DFT results

Task: estimate the GGA-PBEsol result for the band of the bend of OH bonded to Si and Zn (one mode per cell) at the reacting site before the step Zn-O-H* + Hf(NMe2)4 → Zn-O-Hf(NMe2)3* + HNMe2 (earlier: ZnMe2 binds at O-H and loses Me as CH4, then H2O replaces the grafted group's Me with OH, releasing CH4) on (101)-oriented alpha-cristobalite SiO$_{2}$ with 4.9 Q3 Si-OH surface sites per nm² (1.6 nm² cell) (remark: not checked against measurements).
Answer: infrared intensity I$_{⊥}$ (per cell, field perpendicular to the surface plane) 26 km/mol